orthorhombic ordered Cs0.2K0.8Cl0.2I0.8 (Immm); SCAN+rVV10 (remark: doubtful: it includes the strain energy of another functional's geometry); energy relative to the composition-weighted average of Cs5ClI4 and K5ClI4 in their Immm forms: 9.578 meV/atom